Compound  Symmetry  Case  Functional  Remark  Result
Y2OsC2  No. 62  -  r2SCAN  -  compression modulus 139 GPa
Gd3MoO7  No. 19  -  r2SCAN+U  -  compression modulus 125 GPa
WSe7F48  No. 148  (10-11) facet  r2SCAN+rVV10  -  surface formation energy 0.11 J/m2
Pt7Ga  No. 225  neutral gallium vacancy  r2SCAN  -  change in total supercell magnetisation on introducing a vacancy 0.00 Bohr magnetons
Ru2Ir5  R-3m  -  r2SCAN  -  mass per unit volume 19.67 g/cm³; energy relative to the most stable decomposition products 69 meV/atom; atomization energy per atom 6.84 eV atom⁻¹; total DOS at the Fermi energy 0.99 per eV per atom
Sr23PdNb4O32  Cm  (100) surface  r2SCAN  may be polar  surface formation energy 0.64 J/m2
silver indium molybdate  No. 15  (203) facet  r2SCAN  perhaps lowered by a distortion  surface formation energy 0.47 J/m2
BaV8O21  No. 2  palladium substituting for vanadium  r2SCAN, against HSE06's band edges  -  E_C − E_D 0.82 eV; acceptor energy level E_A measured from the top of the valence band 1.97 eV; distance of the deepest charge transition level from the closer band edge 0.99 eV; defect PL peak position 0.00 eV; classical capture barrier height in the configuration coordinate diagram 0.00 eV
Ba3Pt8Tl  No. 160  (10-11) facet  PBEsol  -  surface formation energy 1.16 J/m2
AgZn18W17N36  No. 187  -  r2SCAN  the magnetic order is undecided  maximum local moment m_max 0.10 Bohr magnetons; magnetisation μ_0M 0.02 T
B82-Zr2Al  No. 194  (10-10) facet  r2SCAN  -  surface formation energy 1.95 J/m2
KNa3Al4Te6  No. 12  -  the study of doping limits (r2SCAN+rVV10, against HSE06's band edges)  -  n-type Fermi-level pinning position below the conduction band edge 1.06 eV; E_F − E_V at the p-type doping limit -0.39 eV
LiCa2Ge2  C2/m  -  r2SCAN  -  compression modulus 43 GPa
zinc orthotitanate  No. 95  -  HSE06  -  smallest HSE06 direct gap between the first and second conduction bands near the band edge (up to 5 eV) 0.30 eV
Ag6ZnGa  No. 123  -  r2SCAN  -  cell volume per atom 16.8 A^3/atom
Ba2H3I  No. 164  -  r2SCAN  -  shear modulus μ 17 GPa; Young modulus 42 GPa
Ba2IrO4  No. 139  -  r2SCAN  -  crystal elongation from the Wulff construction 1; dominant facet family's share of the equilibrium crystal shape (ECS) area 45 %
In24Al7SbN32  No. 1  -  HSEsol  -  cell volume per atom 14.0 A^3/atom
MgRh6SiAs3  No. 187  -  r2SCAN  -  compression modulus 199 GPa
Cu3Pd13S7  No. 160  -  RPBE  on (11−20)  double-layer capacitance (RPBE) 14.5 μF/cm²; DFT-RPBE potential of zero charge (pzc) -0.08 V
Lu7ScW8O32  No. 5  -  r2SCAN+U  -  cell volume per atom 11.7 A^3/atom
O'3-sodium nickel oxide  No. 12  element: O, face: (0 1 0)  r2SCAN+U  -  surface oxygen vacancy formation energy 0.95 eV
Ba3Al3N5  No. 2  (10-1) facet  r2SCAN+rVV10  -  χ (semilocal DFT) -0.28 eV; IE (semilocal DFT) 1.78 eV
ThScRh8B8  P-4m2  -  r2SCAN  -  mass per unit volume 9.39 g/cm³; energy relative to the most stable decomposition products 60 meV/atom; atomization energy per atom 6.32 eV atom⁻¹; total DOS at the Fermi energy 0.39 per eV per atom
Hg2In2S  No. 166  (01-15) facet  the study of adsorption in HSE06+D4 (starting from r2SCAN+rVV10's structures)  -  ΔE_ads(CO) at the HSE06-D4 level -0.15 eV
V20PtSi4C7  No. 35  (011) facet  r2SCAN  -  surface formation energy 2.51 J/m2
Ni3ZnB2  C2/m  (001) surface, no spin  r2SCAN  -  surface formation energy 1.89 J/m2
Ba5V5O14  P-3m1  -  r2SCAN  -  mass per unit volume 5.57 g/cm³; energy relative to the most stable decomposition products -2 meV/atom; atomization energy per atom 6.03 eV atom⁻¹
Li2GeVO5  No. 129  -  r2SCAN  -  shear modulus μ 56 GPa; Young modulus 143 GPa
Ba7SrZn16O24  No. 69  (100) facet  r2SCAN  -  surface formation energy 0.83 J/m2
Sr16Rh8Ta7SbO48  No. 87  (001) facet  r2SCAN  may be polar  surface formation energy 1.41 J/m2
Ba3Sn13O16  No. 174  without spin polarization  r2SCANh  -  heat of formation -1.67 eV atom⁻¹